DFT results

Within DFT-r2SCAN, a two-dimensional (2D) nanosheet of skippenite (Bi2Se2Te) (number of layers: 1) is found to have an electron affinity of 4.65 eV. A slab model of the (001) surface of ordered Zr0.5Ti0.5O2 (approximately 8 Å in thickness, {001}-oriented in the parent tetragonal frame, sulfur in place of the outermost oxygen) was studied in DFT-HSE06, where its electron affinity equals 4.96 eV. Ga2CS(11-20) (space group No. 160) (7.0-Å-thick slab) was studied in HSE06@PBE, where its electron affinity equals 3.97 eV. Within DFT-PBE, the (100) surface of HfO2 (space group P42/nmc) (3.6 Å film) is found to have an electron affinity of 2.36 eV. In experiments on HfO2 (phase not stated), the electron affinity is 2.7 eV.